Q: What does r²SCAN+U give for the (1 0 0) surface of monoclinic Mn₅O₈ (manganese oxide) in C2/m, #12?
A: The E_ads (H₂O, metal/metalloid ion site) is -0.96 eV, the E_ads (NH₃, metal/metalloid ion site) is -1.10 eV and the adsorption energy difference (H₂O minus NH₃) at a metal or metalloid cation site is 0.13 eV.

Q: What does HSE06 give for monoclinic Ca₃Zn₂P₄ (calcium zinc phosphide) in C2/m, #12?
A: The theoretical direct gap Eg^dir is 0.14 eV.

Q: What does r2SCAN give for cubic Th₃Pt₃Sb₄ (thorium platinum antimonide) in I4̄3d, #220?
A: The magnetic moment per atom is 0.00 μB/atom.

Q: What does r2SCAN give for the (1 1 0) surface of triclinic AgMg₃Al₄(HPO₄)₄(PO₄)₄·8H₂O in P1, #1?
A: The surface energy is 0.62 J/m^2.

Q: What does r2SCAN give for trigonal Na₃SrMnN₃ (sodium strontium manganese nitride) in P3̄1m, #162?
A: The theoretical energy gap is 0.00 eV.

Q: What does r2SCAN give for the (0001) surface of rhombohedral Sn₃Se₄ (tin selenide) in R3̄m, #166?
A: The surface energy is 0.05 J/m^2.

Q: What does r2SCAN give for Mn9Co8NiAl18 in C2/m?
A: The V/N is 12.4 Å³ per atom.

Task: estimate the HSEsol result for monoclinic Bi₂(SeO₃)₂(SeO₄) in C2/c, #15.
Answer: theoretical direct gap Eg^dir 5.22 eV, theoretical fundamental gap including spin–orbit effects 4.59 eV and density 6.13 g cm⁻³

Task: estimate the r²SCAN, harmonic result for Be7PbSn8As16 in I-4.
Answer: minimum optical phonon frequency at q = 0 (r2SCAN, imaginary given as negative) 26 cm^-1, r2SCAN maximum zone-center phonon frequency without the nonanalytic correction 501 cm^-1, min. cell-doubling phonon freq. (r2SCAN, imaginary as negative) 16 cm^-1, r²SCAN minimum phonon frequency (negative if imaginary, otherwise set to 0) 0 cm^-1, maximum phonon frequency (r2SCAN) 501 cm^-1 and ⟨ωph⟩ (r2SCAN) 212 cm^-1

Task: estimate the derived from HSE06, and from the study of doping limits (r²SCAN, against HSE06's band edges) result for cubic silver(I) iodide in F4̄3m, #216.
Answer: separation of the n-type and p-type Fermi-level pinning energies 1.53 eV

Q: What does r2SCAN give for a neutral manganese vacancy in tetragonal MnPt₅As (manganese platinum arsenide) in P4/mmm, #123 (Mn-rich chemical potentials)?
A: The formation energy is 3.13 eV.

Task: estimate the r2SCAN result for Al3BC3 in P63cm.
Answer: G-modulus 67 GPa and Young's modulus E 176 GPa
In experiments on Al3BC3 (phase not stated), the shear modulus is 64 GPa (ceramic) and the Young's modulus is 163 GPa (ceramic).